Computed values

| compound | symmetry | method | result |
|---|---|---|---|
| AgGa5Al2 | #1 | r²SCAN | elastic constant (C24) 2.0 GPa; elastic constant (C25) -3.4 GPa; elastic constant (C26) 10.2 GPa; elastic constant (C34) -1.2 GPa; elastic constant (C35) -4.0 GPa; elastic constant (C36) 4.2 GPa |
| Co3FeO8 | #9 | r2SCAN+U | bulk over shear modulus 1.92; longitudinal sound speed 6.66 km/s; transverse sound speed 3.69 km/s; mean sound speed 4.11 km/s; Debye temperature 572 K; minimum lattice thermal conductivity 1.7 W/(m K) |